First-principles data

AgCuGaAlS4 (space group #82)
functional: r2SCAN+rVV10
density: 4.19 g/cm³
energy above competing phases: 20 meV/atom
cohesive energy: 4.08 eV/atom

Ca4NiO6 (space group #167)
functional: DFT-r2SCAN
density: 3.96 g/cm³
energy above competing phases: -9 meV/atom
cohesive energy: 5.37 eV/atom

GdVAs30Te16Se32 (space group #8)
functional: r2SCAN+rVV10
density: 5.61 g/cm³
energy above competing phases: 19 meV/atom
cohesive energy: 3.01 eV/atom

CsGaTe2 (space group #15)
functional: r2SCAN+rVV10
density: 4.79 g/cm³
energy above competing phases: 30 meV/atom
cohesive energy: 3.07 eV/atom

CoRuAu (space group #156)
functional: DFT-r2SCAN
density: 13.88 g/cm³
energy above competing phases: 200 meV/atom
cohesive energy: 4.61 eV/atom
states at Fermi level: 0.84 per eV per atom

ZnF2 (space group #225)
functional: DFT-r2SCAN
density: 5.54 g/cm³
energy above competing phases: 128 meV/atom
cohesive energy: 3.54 eV/atom
experiment: ZnF2 (P42/mnm): cohesive energy = 244.8 kcal/mol; ZnF2 (phase not stated): density = 4.95 g/cm³ (tetragonal)

CaMgMo6Se8 (space group #2)
functional: DFT-r2SCAN
density: 6.05 g/cm³
energy above competing phases: 24 meV/atom
cohesive energy: 4.49 eV/atom

FeCo3Al2 (space group #164)
functional: DFT-r2SCAN
density: 7.02 g/cm³
energy above competing phases: 26 meV/atom
cohesive energy: 4.75 eV/atom
states at Fermi level: 0.34 per eV per atom

Ti48Si15I (space group #187), spin-unpolarized
functional: DFT-r2SCAN
density: 4.74 g/cm³
cohesive energy: 5.04 eV/atom
states at Fermi level: 0.868 per eV per atom

Mo7Si16AsO48 (space group P1)
functional: DFT-HSE06
density: 3.76 g/cm³
energy above competing phases: 112 meV/atom

ScGe4Te2 (space group #166)
functional: DFT-r2SCAN
density: 5.20 g/cm³
energy above competing phases: 45 meV/atom
cohesive energy: 3.92 eV/atom
states at Fermi level: 0.10 per eV per atom

HfV2O7 (space group #5)
functional: DFT-r2SCAN
density: 4.42 g/cm³
energy above competing phases: 16 meV/atom
cohesive energy: 6.45 eV/atom

Ra2RuH6 (space group Fm-3m)
functional: r2SCAN+rVV10
density: 6.73 g/cm³
energy above competing phases: -228 meV/atom
cohesive energy: 3.28 eV/atom

Zr6ZnSb2 (space group #189)
functional: DFT-r2SCAN
density: 7.19 g/cm³
cohesive energy: 5.14 eV/atom
states at Fermi level: 0.457 per eV per atom

Ag12AuV11F72 (space group #10)
functional: DFT-r2SCAN
density: 3.99 g/cm³
energy above competing phases: 13 meV/atom
cohesive energy: 4.02 eV/atom

BiTi2O4 (space group #12)
functional: DFT-r2SCAN
density: 4.93 g/cm³
energy above competing phases: 138 meV/atom
cohesive energy: 6.00 eV/atom
states at Fermi level: 0.24 per eV per atom